tetragonal W4Ag [I4/m, tetragonal] | PBEsol | bulk modulus B0: 269 GPa